Computed values

HSE06 on r2SCAN geometries predicts that a Zn atom (neighbours O at 1.90, 1.99, 2.01 and 2.02 Å; nearest metal In at 2.97 Å; 4.32 Å from the defect) at an O vacancy (charge +1; the missing O was bonded to 1 In and 2 Zn; nearest metals In at 1.9 Å, Zn at 2.4 Å, Zn at 2.7 Å, Ga at 3.2 Å and Ga at 3.4 Å) in InGaZnO4 in a low-density amorphous state at 4.75 g/cm³ (remark: a learned potential made the glass; this form is never the stable one in HSE06) has a spin-up minus spin-down s-electron count in the atomic PAW sphere of 0.005 electrons, a p contribution to the atom's net spin in its projector augmented-wave (PAW) sphere of 0.002 electrons and a d-orbital spin population in the atom's PAW sphere of 0.001 electrons.